Simulation summary

LAK on r2SCAN geometries run on amorphous mixed oxide of indium, gallium and zinc in the atomic proportions 1:3:2, O atom (bonded to 2 In and 1 Zn; 2.74 Å from the defect) at an O vacancy holding two H (charge 0; as two H on metals; the missing O was bonded to 2 Ga and 1 Zn; nearest metals Ga at 1.7 Å, Zn at 2.0 Å, Ga at 2.0 Å, Ga at 3.1 Å and In at 3.4 Å) (remark: such values missed their lab check; a learned potential made the glass) finished: ¹⁷O quadrupolar coupling constant C_Q = -1.74 MHz
DFT (r2SCAN) run on amorphous mixed oxide of indium, gallium and zinc in the atomic proportions 2:1:1, O atom (bonded to 3 In and 1 Zn; 2.87 Å from the defect) at an O vacancy holding one H (charge +1; as H on metal; the missing O was bonded to 1 In, 1 Ga and 2 Zn; nearest metals In at 1.9 Å, Zn at 2.0 Å, Zn at 2.1 Å, Ga at 2.2 Å and Ga at 3.6 Å) (remark: such values missed their lab check; a learned potential made the glass) finished: ¹⁷O quadrupolar coupling constant C_Q = -1.76 MHz, electric field gradient asymmetry parameter = 0.17
DFT (r2SCAN) run on amorphous In-Ga-Zn oxide (In:Ga:Zn = 2:3:1), O atom (bonded to 2 In, 1 Ga and 1 Zn at 1.86 to 2.25 Å), defect-free, quenched sample 2 (remark: such values missed their lab check; a learned potential made the glass) finished: ¹⁷O quadrupolar coupling constant C_Q = 3.17 MHz, electric field gradient asymmetry parameter = 0.43
LAK on r2SCAN geometries run on amorphous mixed oxide of indium, gallium and zinc in the atomic proportions 3:2:1, O atom (bonded to 3 In and 1 Zn; 3.30 Å from the defect) at an O vacancy (charge 0; the missing O was bonded to 2 In and 2 Ga; nearest metals In at 1.9 Å, Ga at 2.2 Å, In at 2.3 Å, Ga at 2.4 Å and In at 2.9 Å) (remark: such values missed their lab check; a learned potential made the glass) finished: ¹⁷O quadrupolar coupling constant C_Q = -2.26 MHz
HSE06 on r2SCAN geometries run on Ga-Zn-O in the amorphous phase (Ga:Zn at. ratio 1:5), O atom (bonded to 4 Zn; 2.31 Å from the defect) at interstitial H (charge +1; as a hydroxyl; nearest metals Zn at 2.3 Å, Zn at 2.4 Å, Zn at 2.5 Å, Zn at 2.7 Å and Zn at 2.7 Å) (remark: such values missed their lab check; a learned potential made the glass; includes a lasting rearrangement of the glass) finished: ¹⁷O quadrupolar coupling constant C_Q = -2.03 MHz
LAK on r2SCAN geometries run on low-density amorphous InGaZnO₄ (5.53 g/cm³), O atom (bonded to 1 In, 1 Ga and 2 Zn; to 1 In, 1 Ga and 1 Zn without the defect; 2.52 Å from the defect) at an O vacancy holding two H (charge +2; as one H on metal and a hydroxyl; the missing O was bonded to 1 Ga and 2 Zn; nearest metals Ga at 2.1 Å, Zn at 2.2 Å, Zn at 2.5 Å, Zn at 3.3 Å and Ga at 3.9 Å) (remark: such values missed their lab check; a learned potential made the glass; the sign means little, as η is near 1) finished: ¹⁷O quadrupolar coupling constant C_Q = 2.53 MHz
DFT (r2SCAN) run on amorphous In-Zn oxide (In:Zn = 1:2), O atom (bonded to 1 In and 3 Zn; 3.41 Å from the defect) at interstitial H (charge -1; as a hydroxyl; nearest metals Zn at 2.5 Å, Zn at 2.5 Å, Zn at 2.7 Å, In at 2.9 Å and Zn at 3.1 Å) (remark: such values missed their lab check; a learned potential made the glass; it may ionize in a larger cell; metals trap two of the electrons, and in HSE06 such forms are almost never as stable as charge +1; includes a lasting rearrangement of the glass) finished: ¹⁷O quadrupolar coupling constant C_Q = 1.95 MHz, electric field gradient asymmetry parameter = 0.62
HSE06 on r2SCAN geometries run on amorphous In-Ga-Zn oxide (In:Ga:Zn = 2:1:3), O atom (bonded to 2 In and 1 Zn at 1.92 to 2.08 Å), defect-free, quenched sample 2 (remark: such values missed their lab check; a learned potential made the glass) finished: ¹⁷O quadrupolar coupling constant C_Q = 5.34 MHz